r2SCAN run on MgZn2F6 (P-31m), (10-10) surface, 13.3 Å film finished: specific surface energy = 0.86 J m⁻²
r2SCAN+SOC run on VRh₂ (Pnma), (100)-oriented surface, 10.3 Å thick (remark: doubtful: it includes the strain energy of another functional's geometry) finished: specific surface energy = 2.70 J m⁻²
r2SCAN+D3(BJ) run on In2AlNP2 (Imm2), (010) surface, 7.9 Å film finished: specific surface energy = 1.03 J m⁻²
r2SCAN+SOC run on Sc₆ZnTe₂ (P-62m), (10-10)-oriented surface, 13.3 Å thick (remark: doubtful: it includes the strain energy of another functional's geometry) finished: specific surface energy = 0.92 J m⁻²
r2SCAN+rVV10 run on NiSn (P63/mmc), (10-10) surface, 13.6 Å film finished: specific surface energy = 1.51 J m⁻²
EAM (force field) run on CoPtPdNi (I-4m2), (100)-oriented surface, 3.8 Å thick finished: specific surface energy = 2.15 J m⁻²
rev-vdW-DF2 run on LaPt₂ZnSi (P4/nmm), (100)-oriented surface, 4.2 Å thick (remark: doubtful: it includes the strain energy of another functional's geometry) finished: specific surface energy = 1.31 J m⁻²
LDA run on aluminum niobate (AlNbO₄) (C2/c), (110)-oriented surface, 8.6 Å thick (remark: doubtful: it includes the strain energy of another functional's geometry) finished: specific surface energy = 1.76 J m⁻²
HSE06 run on CrPd₃Cu₃ (P6₃/m), (0001)-oriented surface, 11.0 Å thick (remark: not the ground state; doubtful: it includes the strain energy of another functional's geometry) finished: specific surface energy = 1.18 J m⁻²
PET-OMAD-S (machine-learned potential) run on lead selenide (PbSe) (P6₃/mmc), (10-10)-oriented surface, 7.3 Å thick finished: specific surface energy = 0.31 J m⁻²
vdW-DF-cx run on LaPt (Fm-3m), (110) surface, 12.6 Å film (remark: doubtful: it includes the strain energy of another functional's geometry) finished: specific surface energy = 1.24 J m⁻²
PBEsol run on HfIrSn (F-43m), (110) surface, 6.7 Å film finished: specific surface energy = 1.78 J m⁻²
PBEsol run on Ta2SnO6 (C2/m), (110) surface, 10.6 Å film finished: specific surface energy = 0.59 J m⁻²
PBEsol run on Ti2TaNbN4 (I4/mmm), (100) surface, 10.8 Å film finished: specific surface energy = 1.40 J m⁻²
PET-MAD-S 1.6 (machine-learned potential) run on BeCdHgTe₃ (Cm), (010)-oriented surface, 6.5 Å thick finished: specific surface energy = 0.27 J m⁻²
optB86b-vdW run on CaNiRuGe₂ (I-4m2), (100)-oriented surface, 4.0 Å thick (remark: doubtful: it includes the strain energy of another functional's geometry) finished: specific surface energy = 1.57 J m⁻²
vdW-DF-cx run on Nb2Se (C2/m), (100) surface, 13.9 Å film (remark: doubtful: it includes the strain energy of another functional's geometry) finished: specific surface energy = 1.20 J m⁻²
PBEsol run on In₂GaNSb₂ (P3m1), (11-20)-oriented surface, 10.3 Å thick finished: specific surface energy = 0.17 J m⁻²
LDA run on MgLaCu (P-62m), (10-10) surface, 13.2 Å film (remark: doubtful: it includes the strain energy of another functional's geometry) finished: specific surface energy = 1.16 J m⁻²
optB88-vdW run on SrS3 (Aea2), (100) surface, 6.7 Å film finished: specific surface energy = 0.48 J m⁻²
MACE-MPA-0 (machine-learned potential) run on Ir₂Co₅ (C2/m), (001)-oriented surface, 5.6 Å thick finished: specific surface energy = 2.49 J m⁻²
r2SCAN run on B2 RhZn, (110)-oriented surface, 18.9 Å thick finished: specific surface energy = 1.90 J m⁻²
r2SCAN+rVV10 run on Mg₂Cd₃Se₂Te₃ (Imm2), (010)-oriented surface, 6.7 Å thick (remark: doubtful: it includes the strain energy of another functional's geometry) finished: specific surface energy = 0.46 J m⁻²
r2SCAN run on RbHgSbSe₃ (P2₁/c), (001)-oriented surface, 4.2 Å thick finished: specific surface energy = 0.20 J m⁻²
MACE-MPA-0 (machine-learned potential) run on CoPdGe₂Si₂ (R3m), (11-20)-oriented surface, 5.9 Å thick finished: specific surface energy = 0.99 J m⁻²
vdW-DF2 run on BeGeN2 (Pna21), (010) surface, 8.9 Å film (remark: doubtful: it includes the strain energy of another functional's geometry) finished: specific surface energy = 1.86 J m⁻²
HSE06 run on NbRhCoGa (F-43m), (110) surface, 4.3 Å film (remark: doubtful: it includes the strain energy of another functional's geometry) finished: specific surface energy = 2.34 J m⁻²
rev-vdW-DF2 run on Ti₂Pt (I4/mmm), (100)-oriented surface, 11.0 Å thick (remark: doubtful: it includes the strain energy of another functional's geometry) finished: specific surface energy = 2.49 J m⁻²
PET-MAD-S 1.6 (machine-learned potential) run on Pd₂Te (I4/mmm), (001)-oriented surface, 16.5 Å thick finished: specific surface energy = 1.04 J m⁻²
r2SCAN+rVV10 run on CoCu₂Al₂ (I4mm), (110)-oriented surface, 6.3 Å thick (remark: doubtful: it includes the strain energy of another functional's geometry) finished: specific surface energy = 1.69 J m⁻²
LDA run on Ta₂W₅ (R-3m), (0001)-oriented surface, 19.3 Å thick (remark: doubtful: it includes the strain energy of another functional's geometry) finished: specific surface energy = 3.81 J m⁻²
r2SCAN run on monoclinic nickel tungstate, (010)-oriented surface, 5.6 Å thick (remark: not the ground state) finished: specific surface energy = 1.01 J m⁻²